First-principles data

Calculations on the reaction Ru(C2H5)Cp(CO)2* → Ru(C2H5)(CO)2* + (Cp)* on Ru(0001) precovered with 10.1 O per nm² (slab area 1.59 × 10⁻¹⁴ cm² per cell) with harmonic transition-state theory on optB88-vdW//rev-vdW-DF2 (remark: the same calculation in rev-vdW-DF2 missed its lab check on clean surfaces' barriers; a lower path may have been missed; DFT didn't follow the whole path; may be too fast, as any rise to the separated fragments isn't counted) yield a log10 k<sub>fwd</sub> (s⁻¹) at 200 °C of -0.5, a log10 k<sub>fwd</sub> (s⁻¹) at 300 °C of 2.3, a log10 k<sub>fwd</sub> (s⁻¹) at 400 °C of 4.2 and a base-10 logarithm of the reaction probability per incident gas molecule at 300 °C, if not blocked by the layer of -7.5.

Calculations on the dissociation of adsorbed CH<sub>3</sub>OH into adsorbed CH<sub>3</sub>O and H on CO-precovered Ir(211) (9.1 CO per nm²) (slab area 1.09 × 10⁻¹⁴ cm² per cell) with harmonic transition-state theory on optB88-vdW//rev-vdW-DF2 (remark: the same calculation in rev-vdW-DF2 missed its lab check on clean surfaces' barriers) yield a log10 k<sub>fwd</sub> (s⁻¹) at 200 °C of 5.7, a log10 k<sub>fwd</sub> (s⁻¹) at 300 °C of 6.9, a log10 k<sub>fwd</sub> (s⁻¹) at 400 °C of 7.7 and a lg(k<sub>rev</sub>/s⁻¹) at 300 °C, site-normalised, unit coverages of 10.4.

Calculations on *MoOCl<sub>4</sub> → *MoOCl<sub>3</sub> + *Cl on Mo(321) predosed with boron to 16.2 atoms nm⁻² (slab area 1.11 × 10⁻¹⁴ cm² per cell) with harmonic transition-state theory on rev-vdW-DF2 (remark: this method missed its lab check on clean surfaces' barriers; it may split as it lands; the search may have missed a lower arrangement of the layer; may be too fast, as any rise to the separated fragments isn't counted) yield a log10 k<sub>fwd</sub> (s⁻¹) at 200 °C of 12.4, a log10 k<sub>fwd</sub> (s⁻¹) at 300 °C of 12.4 and a log10 k<sub>fwd</sub> (s⁻¹) at 400 °C of 12.4.

With harmonic transition-state theory on r²SCAN+rVV10//rev-vdW-DF2, we obtain for the reaction Rh(EtCp)(cod)* + O* → Rh(cyclo[CCH2CH2CHCHCH2CH2CH])(EtCp)* + OH* on Rh(211) precovered with 7.9 O per nm² (1.78 nm² cell, cod: 1,5-cyclooctadiene) (remark: the same calculation in rev-vdW-DF2 missed its lab check on clean surfaces' barriers; the layer rearranges into a higher form than its reference, and a lower one may exist; the barrier may be too high, as the path starts above the reactants' lowest state; the surface itself rearranges; the slab's lower magnetic state isn't used; may be too fast, as any rise to the separated fragments isn't counted) a log10 of the forward reaction rate per site in s⁻¹ at unit coverages and 200 °C of -3.1, a log10 of the forward reaction rate per site in s⁻¹ at unit coverages and 300 °C of -0.3 and a log10 of the forward reaction rate per site in s⁻¹ at unit coverages and 400 °C of 1.6.